Simulation summary

gaseous Fe(allyl), name: (allyl)iron by r2SCAN-D4//ωB97X-D3(BJ) (remark: not checked against measurements) => anion vertical detachment energy 1.10 eV
gaseous RuF2(CO)2, name: dicarbonyldifluororuthenium by PBE0-D3(BJ)//ωB97X-D3(BJ) (remark: not checked against measurements) => anion vertical detachment energy 4.32 eV
gaseous IrCp(SMe2), name: (cyclopentadienyl)(dimethyl sulfide)iridium by B2GP-PLYP-D3(BJ)//ωB97X-D3(BJ) (remark: not checked against measurements) => anion vertical detachment energy 1.08 eV
gaseous B(OH2), name: aquaboron by r2SCAN-D4//ωB97X-D3(BJ) (remark: not checked against measurements) => anion vertical detachment energy (the anion is in loosely held pieces) 2.44 eV